Task: estimate the GGA-PBEsol result for a Zr-on-B substitution (Zr_B) in c-boron nitride (charge state +1) (remark: from a small supercell, whose images affect the defect strongly).
Answer: distance from Zr to N (the 4 nearest N) 1.90 Å and stretching force constant between Zr and N (the 4 nearest N) 28.8 eV/Å²

Task: estimate the HSE06 on r2SCAN geometries result for an O atom (bonded to 1 In and 2 Ga at 1.82 to 2.27 Å) in a-InGaZnO4 (low density, 4.75 g/cc) (pristine structure from quench run 5) (remark: such values missed their lab check; a learned potential made the glass).
Answer: quadrupole coupling C_Q of ¹⁷O 4.82 MHz

Task: estimate the ωB97X-D3(BJ) result for gaseous WCl3Br2⁺ (singlet, cation of: dibromotrichlorotungsten).
Answer: smallest Cl-W-Cl angle 89 degrees and largest Cl-W-Cl angle 177 degrees

Task: estimate the HSE result for an O self-interstitial (O_i) in A-type lanthanum(III) oxide (charge -1, spin 1/2, about C2h symmetry, nucleus: O with 6 O at 2.45 to 2.63 Å and 6 La at 2.65 to 2.69 Å, part of the defect and with the most spin) (remark: this charge is never the stable one).
Answer: net p spin on the atom (in its PAW sphere) 0.635 electrons

Q: What does rev-vdW-DF2 give for BN(CH3)2* → N(CH3)2* + B* on Mo(111)?
A: The B-N distance in the transition state (breaking bond) is 2.27 Å, the magnitude of the transition state's imaginary frequency (rigid slab) is 233 cm-1, the net Bader charge on the adsorbate in the transition state is -0.95 e and the zero-point correction to the forward barrier is -0.07 eV.

Task: estimate the rev-vdW-DF2//PBE0-D3(BJ) result for the gas-phase reaction PtF6 → PtF5 + F (remark: not checked against measurements; spin-orbit coupling is treated only roughly).
Answer: reaction enthalpy at 298 K 298.4 kJ/mol

Task: estimate the HISS result for a N-on-Ga antisite defect (N_Ga) in gallium(III) nitride (total magnetic moment 1 μB for q = +1 and 0 μB for q = 0) (remark: such barriers missed their lab check, and real ones can be far lower).
Answer: classical capture barrier from the configuration-coordinate curves (electron capture at charge +1) 0.82 eV and Marcus capture barrier (electron capture at charge +1) 0.42 eV

Task: estimate the r2SCAN+rVV10//rev-vdW-DF2 result for the reaction cyclo[CH2CH2CH2CH2CH2]* → cyclo[CH2CH2CH2CH2CH]* + H* on Hf/N-terminated HfN(100) (remark: the same calculation in rev-vdW-DF2 missed its lab check; the program warned about an electronic state).
Answer: activation barrier from the adsorbed reactant 1.19 eV and energy of the transition state relative to the gas-phase reactant 0.60 eV

Q: What does r2SCAN+rVV10 give for HCHO adsorbed at the fluorinated (0001) face of α-Al2O3, 15.3 bridging F per square nanometre (molecular adsorption, coverage 0.73 nm⁻²) (remark: not checked against measurements)?
A: The adsorption energy (negative if bound) is -0.20 eV.

Q: What does HSE give for tin interstitial embedded in the layer of an unsupported 1T-SnSe2 monolayer?
A: The most stable charge with Fermi level in mid gap is 1 e, the highest stable charge is 2 e and the lowest stable charge is 0.00 e.

Q: What does BEEF-vdW on rev-vdW-DF2 geometries give for an ordered monolayer of the carboxylic acid C7H6O2 (R-COOH → RCOO* + H*, R = phenyl, H* on a surface anion) on bare anatase TiO2(101) (remark: not checked against measurements; a small difference, which magnifies errors; at one density or more, protons moved, so the layer isn't quite the equation's product)?
A: The reaction energy per added molecule (on going from 3.45 to 5.17 per nm², negative if favourable) is -0.2 eV.

Q: What does scalar-relativistic r2SCAN give for an isolated pair of neutral Ba and Pt atoms (lowest electronic state found, spin-unrestricted)?
A: The expectation value of S² (0.4 Å apart) is 6.01, the expectation value of S² (0.45 Å apart) is 6.01, the expectation value of S² (0.5 Å apart) is 2.01, the expectation value of S² (0.6 Å apart) is 6.01, the expectation value of S² (0.7 Å apart) is 2.01 and the expectation value of S² (0.8 Å apart) is 6.01.

Q: What does LAK ΔSCF on r2SCAN geometries give for an O atom (bonded to 3 Hf at 2.03 to 2.16 Å; 2.2 Å from the defect's centre; 4.1 Å into the amorphous HfO2 from the electrode's outer plane) at an O vacancy (4.2 Å into the amorphous HfO2 from the electrode's outer plane) in a stack of amorphous HfO2 between TiN(001) electrodes with 5.2 more O per nm² (remark: atoms' shifts narrowly missed their lab check; one small model of the interface; the stack has a lower, rebuilt form; includes a wider rearrangement of the stack; the oxide's binding energies are probably too high)?
A: The core-level O 1s binding energy (from the Fermi level, calibrated to one measured line) is 530.58 eV.

Q: What does r²SCAN give for the Li–N complex (Li_i–N_O) in α-quartz silicon dioxide (P3_221, trigonal) (charge 0, atom: Li with 1 N at 1.93 Å, 3 O at 2.00 to 2.02 Å and 2 Si at 2.52 to 2.60 Å, part of the defect)?
A: The Bader charge of Li (ground state) is 0.86 e.

Task: estimate the r²SCAN result for an Rh atom inserted into amorphous MoN (atom relaxed after insertion at the largest voids, unweighted mean over sites) (remark: not checked against measurements; a learned potential made the glass; the glass settled further at some sites).
Answer: solution energy (against bulk Rh) 0.82 eV

Task: estimate the r2SCAN+rVV10 result for Au adatom on free-standing single-layer 1T-PtSe2 with a V_Pt monovacancy (at the first-order saddle point of the penetration path).
Answer: height above the sheet's mid-plane 2.87 Å, Bader charge of Au 0.02 e, shortest Au-Se distance 2.50 Å and deformation energy of the sheet 0.27 eV

Q: What does a collision-limit estimate on r2SCAN-D4//PBE0-D3(BJ) give for the gas-phase reaction GeCl(OH)3 → Ge(OH)3 + Cl (remark: not checked against measurements)?
A: The log10 of an upper bound on the high-pressure rate constant in s⁻¹ (200 °C) is -26.3, the log10 of an upper bound on the high-pressure rate constant in s⁻¹ (300 °C) is -18.7 and the log10 of an upper bound on the high-pressure rate constant in s⁻¹ (400 °C) is -13.4.

Task: estimate the LAK on r2SCAN geometries result for a Ga atom (bonded to 4 O; 3.45 Å from the defect) at interstitial H (charge -1; as H on metal; nearest metals Ga at 1.5 Å, Zn at 2.2 Å, Zn at 2.3 Å, Zn at 2.9 Å and Zn at 3.4 Å) in amorphous Ga-Zn oxide (Ga:Zn = 1:2) (remark: such values missed their lab check; a learned potential made the glass; usually not the lowest form at this charge).
Answer: quadrupole coupling C_Q of ⁷¹Ga 23.7 MHz

Q: What does GGA-PBEsol give for an ordered alloy with carbon at a site fraction x = 1/8 on the nitrogen sublattice of aluminium nitride (P6_3mc, hexagonal) (wurtzite structure, neutral Al8N7C cell of symmetry Cm, in tension along [0001], other stresses relaxed) (remark: not checked against measurements; the functionals may not fail in the same way; the cell distorts with no load, and only one orientation of that was followed; earlier instabilities weren't tested)?
A: The ideal tensile strength (first peak of the true stress) is 38.9 GPa, the engineering tensile strain at the peak stress is 15 % and the change in the ideal tensile strength from the pure host's is -5.2 %.

Task: estimate the DD-r2SCAN result for the Si–N complex (Si_Ge–N_Ge) in germanium (total magnetic moment 0 μB for q = +1 and 1 μB for q = 0) (remark: a lower electronic state was found; other motions may carry the capture; the carrier moves to other atoms on the way, and a lower barrier may exist; one charge would lose its carrier to a band; such barriers missed their lab check, and real ones can be far lower).
Answer: Marcus capture barrier (electron capture at charge +1) 0.23 eV

Task: estimate the rev-vdW-DF2 result for α-In2Se3-structured bilayer Ga2S3 with cation coordination 4-6-6-4 and site sequence AbBcA BaCcB from bottom to top (anion positions in capital letters, lowest atomic plane first) (remark: not checked against measurements; sensitive to the choice of valence shells).
Answer: interlayer spacing between the facing atomic planes 3.071 Å

Q: What does r2SCAN with HSE06 band edges give for Cl on O's site in ferroelectric LiTaO3 (R3c) (in the growth that favours it most, with chemical potentials relative to the elements of -2.38 eV for Cl and -4.2 eV for O) (remark: not converged with the cell's size; not checked against measurements)?
A: The formation energy with Fermi level at valence band top (charge +1) is -2.26 eV and the formation energy with Fermi level in mid gap is 0.46 eV.

Task: estimate the RPBE//rev-vdW-DF2 result for the cleavage of one Al–Cl bond of Al(acac)Cl2* to yield Al(acac)Cl* and Cl* on the Al/Ni-terminated (110) surface of NiAl (acac: acetylacetonate) (remark: this method puts whole depositions too far uphill).
Answer: reaction energy (each species adsorbed separately) -0.08 eV

Q: What does r2SCAN+rVV10 give for a capacitor at V = 0 (film: wurtzite Al0.67Sc0.33N (0001), both electrodes: ZrN (111) with Zr termination) (thickness 8 cation layers, zigzag-chain ordering of the minority cation, B1-ZrN strained to the film's in-plane lattice, single domain, abrupt interfaces, P pointing from the first layer to the last) (remark: not checked against measurements)?
A: The mean cation Bader charge in cation plane 1 is 2.19 e, the mean cation Bader charge in cation plane 2 is 2.23 e, the mean cation Bader charge in cation plane 3 is 2.23 e, the mean cation Bader charge in cation plane 4 is 2.23 e, the mean cation Bader charge in cation plane 5 is 2.23 e and the mean cation Bader charge in cation plane 6 is 2.23 e.